Within r2SCAN + Boltzmann transport, fcc Cu(111) slab with a clean, flat surface (surface area per cell: 89 Å²) (remark: this method missed its lab check) is found to have a drift-momentum loss fraction 1 − p on electron scattering (specular = 0) of 0.199, an excess resistivity × film thickness per surface, thick-film limit of 2.32 μΩ cm nm, a diffuse scattering fraction 1 - p before relaxation (0 for specular scattering) of 0.199 and a resistivity increase due to surface scattering times film thickness, per surface, for thick films with specularity set to zero of 11.66 μΩ cm nm.

Within PBEsol with spin–orbit coupling + Boltzmann transport, fcc Ir(100) with one adsorbed O atom per cell (118 Å² surface cell) (remark: the same calculation in r2SCAN missed its lab check) is found to have a drift-momentum loss fraction 1 − p on electron scattering (specular = 0) of 0.463, an excess resistivity × film thickness per surface, thick-film limit of 3.56 μΩ cm nm, a diffuse scattering cross section per defect of 23.0 Å² and an excess ρ·t over the clean surface for a normalized defect density of 1 nm⁻² of 1.77 μΩ cm nm.